| Crystal | Case | Theory | Remark | Al segregation energy ΔE_seg (mid-film reference, negative when energetically preferred) [eV per Al] |
|---|---|---|---|---|
| a free-standing (-111) film of 6 cation layers cut from monoclinic (P21/c) HfO2 | 2×1 cell, bare, doped with 2 Al for Hf and 1 O vacancy per 87 Å² cell, dopants in the second cation layer | r2SCAN on r2SCAN+rVV10 geometries | the same calculation in r2SCAN+rVV10 missed its lab check | -0.179 |